Calculated properties

HfZr2N4 [Cmcm] by derived from r2SCAN and from the RPA on formation and cohesion (on r2SCAN's orbitals) -> unsigned error in the DFT E_form relative to RPA 0.142 eV atom⁻¹
CuFeO3 [P212121] by r2SCAN+U+rVV10 -> magnetic moment per atom 0.00 μB/atom
Y3Co4 [Immm] by r2SCAN -> maximum local magnetic moment 1.54 Bohr magnetons, Js 0.00 T, Fermi-level spin polarization magnitude 0.00 %, magnetic energy difference ΔE = E_other − EFM (lowest-energy other order) -48.6 meV per magnetic atom
SrMg2H6 [P4/mmm] by r2SCAN -> magnetic moment per atom 0.00 μB/atom
calcite-type VBO3, u: 8.1, double counting: following, bands: r2scan, kelvin: 600 by r2SCAN+DMFT at 600 K with U = 8.1 eV -> magnetic-ion share of the DMFT DOS at the gap edge where that share is smaller (0 if gapless or if a wide band sets the gap) 90 %
Co4SnS8 [F-43m] by r2SCAN -> ΔEf -0.46 eV atom⁻¹
L12 TiCo3 [Pm-3m] by r2SCAN -> shear modulus μ 63 GPa, Young's modulus of elasticity 172 GPa
Fe3C(11-22) [P6322] by r2SCAN -> E_surf 2.25 J/m2